Calculated properties

We ran PBEsol on Cr substituting for Nb in Nb3Ir (Pm-3n) (1 in 24) (remark: doubtful) and found that its total spin magnetic moment of the cell is 0.928 Bohr magnetons.

When the Bi_Te defect (site 1 of 2) in Zn3Mg3Se4Te2 (P3m1) (1 in every 6 substituted) is calculated with PBEsol (remark: doubtful: the moment doesn't fit the electron count, so bands are partly filled on this k-mesh), the total spin magnetic moment of the cell is 0.556 Bohr magnetons and the maximum atom-resolved spin moment is 0.106 Bohr magnetons.

When the Zn_Cr^× defect in ScZnCrO4 (scandium zinc chromium oxide) (Imma) (28-atom supercell) is calculated with PBEsol (remark: doubtful: the moment doesn't fit the electron count, so bands are partly filled on this k-mesh), the total spin magnetic moment of the cell is 2.653 Bohr magnetons and the maximum atom-resolved spin moment is 2.279 Bohr magnetons.

We ran LDA on the Sn_As defect (site 2 of 2) in In3N2As (P3m1) (1 in every 6 substituted) (remark: doubtful) and found that its total spin magnetic moment of the cell is 0.000 Bohr magnetons and its maximum atom-resolved spin moment is 0.000 Bohr magnetons.

When the Nb_Te defect in Fr4TeO5 (I4) (1 in every 4 substituted) is calculated with r²SCAN, the total spin magnetic moment of the cell is 1 Bohr magnetons.

We ran BLYP on the Ag_Ca defect in rock-salt CaO (1 in every 27 substituted) and found that its total spin magnetic moment of the cell is 1 Bohr magnetons and its maximum atom-resolved spin moment is 0.295 Bohr magnetons.

When the Si_P defect (site 2 of 3) in Ga4NP3 (R3m) (1 in every 12 substituted) is calculated with r²SCAN (remark: doubtful: the moment doesn't fit the electron count, so bands are partly filled on this k-mesh), the total spin magnetic moment of the cell is 0.631 Bohr magnetons and the maximum atom-resolved spin moment is 0.104 Bohr magnetons.

When the Cl_Te defect (4-fold site) in Sc4N2Te3 (Pnma) (1 in every 12 substituted) is calculated with PBEsol (remark: doubtful), the total spin magnetic moment of the cell is 0.322 Bohr magnetons and the maximum atom-resolved spin moment is 0.030 Bohr magnetons.

We ran HLE16 on the Bi_Ge defect in orthorhombic CuGeO3 (Pmma) (25% Bi doping) (remark: not the ground state; doubtful: the moment doesn't fit the electron count, so bands are partly filled on this k-mesh) and found that its total spin magnetic moment of the cell is 1.232 Bohr magnetons and its maximum atom-resolved spin moment is 0.180 Bohr magnetons.

We ran HSE06 on the Sc_Te defect in a sheet of Te2As2Se (1 in every 24 substituted) and found that its total spin magnetic moment of the cell is 1 Bohr magnetons and its maximum atom-resolved spin moment is 0.198 Bohr magnetons.

When the Sr_Ti defect in ilmenite TiNiO3 (R-3) (1 in every 8 substituted) is calculated with PBEsol (remark: not the ground state), the total spin magnetic moment of the cell is 14 Bohr magnetons and the maximum atom-resolved spin moment is 1.496 Bohr magnetons.

We ran PBEsol+U on the Mn_Si defect in thortveitite (Sc2Si2O7) (1 in every 6 substituted) and found that its total spin magnetic moment of the cell is 3 Bohr magnetons and its maximum atom-resolved spin moment is 2.790 Bohr magnetons.